Simulation summary

| formula | symmetry | system | theory | average bond length from Ta to its 4 closest atoms [angstrom] |
|---|---|---|---|---|
| NbTaScLaO$_8$ | P1, #1 | 2/2 superlattice | PBEsol | 1.887 |